We ran ωB97M-V//ωB97X-D3(BJ) on the gas-phase dissociation Mo(CO)2(PH3)⁻ → Mo(CO)(PH3)⁻ (rearranged) + CO (remark: not checked against measurements) and found that its dissociation energy at 0 K is 0.91 eV.
We ran ωB97M-V//ωB97X-D3(BJ) on the gas-phase reaction PdF<sub>2</sub>⁻ → PdF + F⁻ (remark: not checked against measurements) and found that its dissociation energy at 0 K is 3.13 eV.